First-principles data

Task: estimate the TASK result for a neutral vacant Al site (Va_Al) (site 2 of 2) in cordierite (Mg2Al4Si5O18) (periodic cell with 58 atoms).
Answer: theoretical maximum gap around the Fermi energy 5.560 eV and theoretical gap between the highest occupied and lowest unoccupied levels 0.587 eV

In experiments on undoped Ta2O5 (phase not stated), the band gap is 3.9 eV.
Task: estimate the HSE06 result for Ta-site Y (Y_Ta) in Ta2O5 [Pmmn] (Y doping level: 12.5%) (remark: doubtful: the moment doesn't fit the electron count, so bands are partly filled on this k-mesh).
Answer: theoretical maximum gap around the Fermi energy 1.516 eV, theoretical gap between the highest occupied and lowest unoccupied levels 0.000 eV, net spin magnetic moment per cell 1.556 μ_B and largest local spin magnetic moment μ_spin 0.685 μ_B

Task: estimate the PBEsol result for a neutral As vacancy in BaTiAs2O8 [P-3] (36-atom cell) (remark: doubtful).
Answer: theoretical maximum gap around the Fermi energy 1.026 eV

Q: What does HSE06 give for AcIrH6 [R-3m]?
A: The theoretical maximum gap around the Fermi energy is 4.018 eV and the theoretical gap between the highest occupied and lowest unoccupied levels is 4.018 eV.